Calculated properties

The B_Ga-Ga_i complex in gallium nitride GaN (charge 0, Cs symmetry, local vibrational mode: the 3rd highest of 4, in a phonon gap) was studied in HSE06 at r²SCAN's lattice (remark: its lab check passed, but had no case like this), where its harmonic vibrational wavenumber equals 427 cm⁻¹.